| crystal | method | remark | E_b of the adatom relative to the free atom (negative = bound) [eV] |
|---|---|---|---|
| a single W adatom on Al(111) with W in a quarter of its top layer | r2SCAN+rVV10 | this method missed its lab check on metal adatoms; the adatom is partly embedded, or the surface buckles under it; the added element's arrangement is assumed | -5.144 |
| lone tungsten atom on copper (100) carrying 25% of a monolayer of chlorine | PBEsol | the same calculation in r2SCAN+rVV10 missed its lab check on metal adatoms; the adatom is metastable, as it's lower once it enters or rearranges the surface; functionals disagree on its spin; the added element's arrangement is assumed | -5.892 |
| single Ti atom adsorbed on the Au(111) surface at a biaxial tensile strain of 3% | PBEsol | the same calculation in r2SCAN+rVV10 missed its lab check on metal adatoms; the adatom is metastable, as it's lower once it enters or rearranges the surface; functionals disagree on its spin | -4.615 |
| a single Re adatom on bare NiSi(010), in the setting Pnma, whose b is the shortest axis | r2SCAN+rVV10 | this method missed its lab check on metal adatoms; probably depends on the cell's size; the thin slab distorts; the surface is metastable, as it has a lower form | -7.009 |
| one Ag adatom on the W(110) surface biaxially compressed by 1.5% | PBEsol | the same calculation in r2SCAN+rVV10 missed its lab check on metal adatoms | -3.092 |
| one Ag adatom on the Rh(111) surface biaxially compressed by 1.5% | r2SCAN+rVV10 | this method missed its lab check on metal adatoms; the slab's magnetism may be an artefact | -2.854 |
| isolated Au adatom on single-layer MoTe2 | HSE06+D3(BJ)//r2SCAN+rVV10 | the same calculation in r2SCAN+rVV10 missed its lab check on metal adatoms | -1.381 |
| single W adatom on Mo(110) with 0.25 ML Cu substituted into the top layer | r2SCAN+rVV10 | this method missed its lab check on metal adatoms; the added element's arrangement is assumed | -6.344 |